Formula	Space group	Functional	Remark	Result
Y$_{3}$InO$_{6}$	#148	r²SCAN	-	D$_{calc}$ 5.48 g/cm^3; energy relative to competing phases 9 meV/atom; E$_{coh}$ 6.54 eV atom⁻¹
YRh6Si4	P-6m2	r²SCAN	-	bulk modulus K 220 GPa
C2/m Al2O3(100) on Fm-3m BaO(100)	-	r²SCAN+rVV10 with HSE06 band edges	-	barrier height for holes going from Al$_{2}$O$_{3}$ to BaO -1.12 eV; barrier height for electrons going from BaO to Al$_{2}$O$_{3}$ 2.29 eV
Ti(0001) deposited on Ba$_{3}$As$_{2}$O$_{8}$(0001)	-	r²SCAN+rVV10 with HSE06 band edges	this method failed a lab check: a barrier's change between two metals on one substrate	φ$_{Bn}$ 0.524 eV; φ$_{Bp}$ 5.75 eV
PbRe on amorphous ZrO2	-	r²SCAN with HSE06 band edges	a learned potential made the glass; doubtful	φ$_{Bp}$ 3.70 eV
SmRh(100) grown on cubic TaN(100)	-	r²SCAN+rVV10	-	work of separation W$_{sep}$ 2.97 J m⁻²; d$_{min}$ (film–substrate) 2.12 Å; work function difference (SmRh minus TaN) 0.980 eV
Zr$_{4}$BN	#74	r²SCAN	-	E$_{f}$ -0.91 eV atom⁻¹
I41md NbAs(101) on Imma Zn2SnO4(010) [spinel (110)]	-	r²SCAN+rVV10 with HSE06 band edges	this method failed a lab check: a barrier's change between two metals on one substrate	φ$_{Bn}$ 0.0961 eV; φ$_{Bp}$ 2.72 eV
MgSi in contact with a-Al$_{2}$O$_{3}$	-	r²SCAN	a learned potential made the glass	work function of the separated electrode 3.46 eV; work of separation W$_{sep}$ without relaxation 1.96 J m⁻²
Ga$_{3}$Pt in contact with a-SiO$_{2}$	-	r²SCAN	a learned potential made the glass	WF_eff 4.33 eV; work function of the separated electrode 4.26 eV; work of separation W$_{sep}$ without relaxation 0.222 J m⁻²
Li-terminated LiAlO$_{2}$(101) with a Rh(111) overlayer	-	r²SCAN+rVV10 with HSE06 band edges	-	φ$_{Bn}$ 3.12 eV
cubic CdS(111)A/SnSb$_{2}$Te$_{4}$(0001) stack	-	r²SCAN+rVV10 with HSE06 band edges	-	barrier height for holes going from CdS to SnSb$_{2}$Te$_{4}$ -0.749 eV; barrier height for electrons going from SnSb$_{2}$Te$_{4}$ to CdS 1.14 eV